First-principles data

| Formula | Case | Functional | Result |
|---|---|---|---|
| Ca-Ti co-doped wurtzite GaN with 16.7% Ca and 16.7% Ti on the cation sites | film orientation (0001), -2% biaxial strain, Ga32Ca8Ti8N48 simulation cell, one quasi-random structure | r2SCAN+rVV10 | effective coordination number (ECN) of Ga 3.9; mean bond distance of Ga to its bonded neighbours 1.941 Å; effective coordination number (ECN) of Ca 4.0; mean bond distance of Ca to its bonded neighbours 2.258 Å; effective coordination number (ECN) of Ti 3.9; mean bond distance of Ti to its bonded neighbours 1.914 Å |
| layered hexagonal (held flat) GaN with La on 8.33% of the cation sites | stress-free, one quasi-random Ga44La4N48 cell | r2SCAN+rVV10 | effective coordination number (ECN) of Ga 3.6; mean bond distance of Ga to its bonded neighbours 1.950 Å; effective coordination number (ECN) of La 4.4; mean bond distance of La to its bonded neighbours 2.335 Å; effective coordination number (ECN) of N 3.3; mean bond distance of N to its bonded neighbours 1.952 Å |
| polar orthorhombic (Pca21) Hf0.5Zr0.5O2 with Ga on 6.25% of the cation sites and compensating vacancies on 1.56% of the O sites | (001) film at +1% biaxial strain, one quasi-random Hf15Zr15Ga2O63 cell | r2SCAN+rVV10 | effective coordination number (ECN) of Ga 4.8; mean bond distance of Ga to its bonded neighbours 1.959 Å; effective coordination number (ECN) of Hf 6.6; mean bond distance of Hf to its bonded neighbours 2.132 Å; effective coordination number (ECN) of Zr 6.5; mean bond distance of Zr to its bonded neighbours 2.141 Å |
| tetragonal (P42/nmc) Hf0.5Zr0.5O2 with Al on 3.12% of the cation sites, Ga on 3.12% of the cation sites and compensating vacancies on 1.56% of the O sites | stress-free, one quasi-random Hf15Zr15AlGaO63 cell | r2SCAN+rVV10 | effective coordination number (ECN) of Ga 4.0; mean bond distance of Ga to its bonded neighbours 1.897 Å; effective coordination number (ECN) of O 3.1; mean bond distance of O to its bonded neighbours 2.111 Å |